Formula & Symmetry & Method & ΔH_f [eV per atom] \\
\hline
GaAlIn₂Se₄ & P1 & PET-OMAD-S (machine-learned potential) & -0.54 \\
Pd₂TiMg & Cmmm & DFT (PBEsol) & -0.62 \\
Na2Pt3O4 & Immm & r2SCAN meta-GGA & -0.96 \\
Sn₄PbZnN₂ & P6̄m2 & optB88-vdW & 0.32 \\